Ba2CaTeO6, (110) film, thickness: approx. 12 Å by DFT (PBEsol) → ionization energy 5.42 eV
ZrSn2Se6, sheet by TM → ionization energy 6.21 eV
NH4At (110) surface (P-43m), film thickness 6.2 Å by DFT (PBEsol) → ionization energy 5.00 eV
TlAsS2 (P-1), sheet, layer count 2 by HSE12 → ionization energy 5.44 eV